RbNaH2O2 (space group Pm) by DFT-PBEsol → average bond length from Rb to its 15 closest atoms 3.076 Å